rigid-ion Morse (force field) gives a (110)-oriented SnTiO$_{4}$ surface in #109 (thickness t = 7.1 Å) a surface formation energy of 2.0 J/m². HSE06@PBE predicts that the (010) surface of In2AlPAs2 in Imm2 (18.7 Å film) has an ionization energy of 5.3 eV. LAK predicts that Pb substituting for Ta in TaNbC in P3m1 (16.7% Pb) has an electronic density of states near the Fermi level (within about 0.4 eV) of 0.280 states/eV per atom. PBE+D3(BJ) predicts that In6Ga6Te2SSe9 in P31m has a m$_{h}$* (harmonic average over directions) of 0.139 m_0 and a ΔE$_{mix}$ vs. P3m1 In$_{2}$Ga$_{2}$SSe$_{3}$ and P3m1 In$_{2}$Ga$_{2}$TeSe$_{3}$ of -4.629 meV atom⁻¹. vdW-DF-C09 gives the point defect Pb$_{Li}$ in LiNiVO$_{4}$ in #63 (site fraction 1/4) a total spin moment per cell of 7 μB and a maximum atom-resolved spin moment of 1.433 μB. PBE predicts that the (010) surface of Ga2AlP2As in Cm (7.8 Å film) has a CBM depth below vacuum of 4.2 eV. LDA predicts that a (100)-oriented CaMnSi surface in #129 (thickness t = 5.9 Å) (remark: doubtful: it includes the strain energy of another functional's geometry) has a surface formation energy of 1.4 J/m². r2SCAN+D3(BJ) gives HfSnTeS$_{3}$ in #6 an electronic density of states near the Fermi level (within about 0.4 eV) of 0.169 states/eV per atom and a ΔE$_{mix}$ vs. P2/m HfSnS$_{4}$ and P2/m HfSnTe$_{4}$ of 5.750 meV atom⁻¹. r2SCAN+rVV10 gives A15 V$_{3}$Si (remark: doubtful) an electronic density of states near the Fermi level (within about 0.4 eV) of 1.102 states/eV per atom. PBE predicts that CdSn2O3 in C2/m has a minimum atomic pair distance r$_{min}$ of 2.157 Å. LDA predicts that the point defect Al$_{i}$ (q = 0) in InAlO$_{3}$ in #194 (30-site supercell) (remark: doubtful) has a total spin moment per cell of 0.023 μB and a maximum atom-resolved spin moment of 0.002 μB. PBEsol gives a (010)-oriented TaNb$_{2}$N$_{3}$ surface in #38 (thickness t = 5.9 Å) a mean nearest-neighbor separation of 2.102 Å, a vertical distance between the film's topmost and bottommost nuclei of 4.245 Å and a minimum atomic pair distance r$_{min}$ of 2.038 Å. PET-OMAD-S (machine-learned potential) gives a (010)-oriented Os$_{2}$P$_{2}$NCl surface in #7 (thickness t = 16.8 Å) a surface formation energy of 0.4 J/m². PBEsol predicts that the (110) surface of stishovite (SiO2) in P42/mnm (8.9 Å film) has a surface formation energy of 1.4 J/m². In the lab, SiO2 (amorphous) shows a mean surface energy of 0.26 J/m² (296 K, total surface energy, anhydrous, heat of solution). HSE06@PBE gives a (100)-oriented Ga$_{3}$PAs$_{2}$ surface in #119 (thickness t = 7.9 Å) a computed energy band gap of 1.7 eV. LDA gives In$_{3}$GaAl$_{4}$ in #6 (remark: doubtful: it includes the strain energy of another functional's geometry) a ΔE$_{mix}$ vs. Pm GaAl and Pm InAl of 8.232 meV atom⁻¹. LDA predicts that a (110)-oriented CsCl-type MgAu surface (thickness t = 20.8 Å) (remark: doubtful: it includes the strain energy of another functional's geometry) has a surface formation energy of 1.0 J/m². LDA gives the (110) surface of GeSe2 in Pa-3 (9.6 Å film) a CBM depth below vacuum of 4.3 eV. PBEsol predicts that the point defect Ag$_{Si}$ in TiSiO$_{4}$ in #150 (site fraction 1/6) has a ΔE$_{sub}$ of 12.4 eV. LDA predicts that HfTaSe$_{4}$ in #10 has an electronic density of states near the Fermi level (within about 0.2 eV) of 0.365 states/eV per atom. r2SCAN predicts that the point defect Zn$_{Al}$ (site 1 of 2) in InGaAlAs$_{3}$ in #6 (site fraction 1/4) has a lattice parameter along the a axis of 7.116 Å, a b-axis lattice constant of 4.091 Å, a cell length c of 10.10 Å, an average distance from the dopant site to its 4 nearest neighbors of 2.466 Å and a change in average atomic volume of -0.318 %. SCAN predicts that a (110)-oriented fluorite-type SrCl$_{2}$ surface in #225 (thickness t = 17.1 Å) (remark: doubtful: it includes the strain energy of another functional's geometry) has a surface formation energy of 0.3 J/m². LDA predicts that Zr$_{2}$Ta$_{3}$ in #166 has an electronic density of states near the Fermi level (within about 0.2 eV) of 1.663 states/eV per atom. PBEsol predicts that a neutral F interstitial in NaH2AlCO5 in Imma (40-atom cell) has a total spin moment per cell of 1 μB and a maximum atom-resolved spin moment of 0.284 μB.